With r²SCAN+D3(BJ), we obtain for Se5SnTeZr2 (space group Cm) an average distance between Zr and its 6 nearest neighbours of 2.719 Å.